Calculated properties

Calculations on Cr2FeRuN (P4/mmm, tetragonal) with GGA-PBE yield a calculated band-gap energy of 0.00 eV. With PBE+D3(BJ), we obtain for Al4TeSeS2 (P3m1, trigonal) a hole eff. mass (directional harmonic avg.) of 0.303 m_0, an isotropic shear modulus μ (Hill approximation) of 19.53 GPa, a Hill Young's modulus EH of 48.57 GPa, a C11 of 94.32 GPa and a C12 of 24.71 GPa. With PBE+U, we obtain for NaVO2F2 (P21/m) a magnetic moment per atom of 0.00 Bohr magnetons per atom. Calculations on Co2AgAl (P-6m2, hexagonal) with SevenNet-0 (machine-learned potential) (remark: without LO-TO splitting) yield a highest-frequency Γ mode without LO–TO splitting of 270 cm⁻¹.